Simulation summary

We ran GGA-PBEsol on Rh5Sn3 in Cmmm and found that its min. optical phonon freq. at Γ (imag. as negative) is 67.71 cm-1.
We ran r2SCAN meta-GGA on BaGa4S4Se4Sr in C222 (under 4 GPa) and found that its min. optical phonon freq. at Γ (imag. as negative) is 31.71 cm-1.
We ran GGA-PBEsol on La3ZnIn2 in P4/mmm (+2.25% biaxial strain in the (001) plane, other dimensions held) and found that its min. optical phonon freq. at Γ (imag. as negative) is 57.39 cm-1.
We ran r2SCAN+D3(BJ) on CdI6Pb2 in P-31m (-2.25% equibiaxial strain in (0001)) and found that its min. optical phonon freq. at Γ (imag. as negative) is 20.58 cm-1.